Simulation summary

HSE06 ΔSCF on r2SCAN geometries gives an O atom (neighbours Ga at 1.85 Å (which has 4 O), Ga at 1.92 Å (4 O), Ga at 2.00 Å (4 O); 2.51 Å from the defect) at interstitial H (charge -1; as H on metal; nearest metals Zn at 1.7 Å, Ga at 1.8 Å, Ga at 2.7 Å, Zn at 2.8 Å and Zn at 3.0 Å) in amorphous Ga-Zn oxide (Ga:Zn = 1:2) (remark: not checked against measurements; a learned potential made the glass; usually not the lowest form at this charge; includes a lasting rearrangement of the glass; without the cell's charged background, about 0.2 eV higher per unit of positive charge) an E_B(O 1s) − ⟨E_B(O 1s, defect-free film)⟩ of 0.62 eV.
HSE06 ΔSCF predicts that an O atom (bonded to 1 H at 0.98 Å and 3 In at 2.27 to 2.30 Å; bonded to the added H; 2.8 Å into the bixbyite In2O3 from the interface) at Hf on In's site with added H (charge +2; 3.6 Å into the bixbyite In2O3 from the interface) in a stack of amorphous Al2O3 layer on a bixbyite-structured In2O3(001) substrate (remark: atoms' shifts narrowly missed their lab check; one small model of the interface) has a XPS binding-energy shift of O 1s from the same atom's defect-free value of 2.53 eV.
HSE06 ΔSCF on r2SCAN geometries gives an O atom (neighbours Ga at 1.90 Å (which has 4 O), Zn at 1.99 Å (4 O), Zn at 2.07 Å (4 O), Zn at 2.10 Å (4 O); 2.2 Å from the defect) at an O vacancy (charge +2; the missing O was bonded to 2 Ga and 1 Zn; nearest metals Ga at 2.0 Å, Zn at 2.5 Å, Zn at 3.1 Å, Ga at 3.2 Å and Zn at 3.4 Å) in a-In–Ga–Zn–O with cation ratio In:Ga:Zn = 1:3:6 (remark: not checked against measurements; a learned potential made the glass; includes a lasting rearrangement of the glass; without the cell's charged background, about 0.2 eV higher per unit of positive charge) an E_B(O 1s) − ⟨E_B(O 1s, defect-free film)⟩ of 0.97 eV.
PBEsol ΔSCF on HSE06 geometries predicts that an O atom (bonded to 2 Si at 1.61 to 1.62 Å with an angle of 155°; 4.1 Å from the defect's centre; 0.3 Å into the amorphous SiO2 from the interface) at a Si vacancy with added 3 H (charge 0; spin moment 1 μB; 3.3 Å into the Si from the interface) in a stack of SiO2 film on the Si(001) substrate in model 3 (remark: atoms' shifts narrowly missed their lab check; one small model of the interface; the mean of any spin-split line) has an O 1s binding energy shift relative to the average inside the defect-free amorphous SiO2 of -0.96 eV.
r2SCAN ΔSCF gives an O atom (of a hydroxyl; neighbours Zn at 2.06 Å (which has 4 O), Ga at 2.07 Å (6 O), In at 2.50 Å (4 O); H at 0.971 Å; 0.97 Å from the defect) at interstitial H (charge -1; as a hydroxyl; nearest metals Ga at 2.4 Å, Zn at 2.5 Å, In at 2.6 Å, Zn at 2.8 Å and Zn at 2.8 Å) in a-In–Ga–Zn–O with cation ratio In:Ga:Zn = 1:3:2 (remark: a learned potential made the glass; metals trap two of the electrons, and in HSE06 such forms are almost never as stable as charge +1; without the cell's charged background, about 0.2 eV higher per unit of positive charge) an E_B(O 1s) − ⟨E_B(O 1s, defect-free film)⟩ of 1.34 eV.
RPBE ΔSCF on r2SCAN+rVV10 geometries predicts that an O atom (bonded to C, and to Ru of the surface; one of 3 alike) of intact adsorbed Cr(CO)6 on pristine ruthenium (0001) substrate (coverage 0.99 × 10¹⁴ cm⁻²) (remark: not checked against measurements; at best metastable, as a reacted form is lower) has an O 1s binding energy shift relative to O bonded to C in gas-phase Cr(CO)6 (work function of the adsorbate-free surface added) of -3.97 eV.
LAK ΔSCF on r2SCAN geometries predicts that an O atom (bonded to 2 Si at 1.64 to 1.76 Å and 1 Ti at 2.17 Å; 3.0 Å from the defect's centre; 2.1 Å into the amorphous SiO2 from the electrode's outer plane) at H on O's site (2.0 Å into the amorphous SiO2 from the electrode's outer plane) in a stack of amorphous SiO2 between TiN(001) electrodes with 1.7 more O per nm² (remark: atoms' shifts narrowly missed their lab check; one small model of the interface) has a XPS binding-energy shift of O 1s from the same atom's defect-free value of -0.81 eV.
HSE06 ΔSCF predicts that an O atom (bonded to 4 Al at 1.84 to 2.15 Å; 2.8 Å from the defect's centre; 3.2 Å into the amorphous Al2O3 from the interface) at In on Al's site (charge 0; 1.4 Å into the amorphous Al2O3 from the interface) in a stack of non-crystalline Al2O3 layer over a non-crystalline InGaZnO4 underlayer (remark: atoms' shifts narrowly missed their lab check; one small model of the interface; includes a wider rearrangement of the stack; atoms move off their sites) has a XPS binding-energy shift of O 1s from the same atom's defect-free value of 0.29 eV.